DFT results

| formula | symmetry | system | method | result |
|---|---|---|---|---|
| Co₂AgSn₄ | R-3m, rhombohedral | - | DFT-HSE06 | computed band gap 0.0 eV |
| auricupride (AuCu₃) | - | As at the Cu position, substitution level 1/24 | DFT-PBEsol | electronic density of states near the Fermi level (within about 0.4 eV) 0.316 states/eV per atom |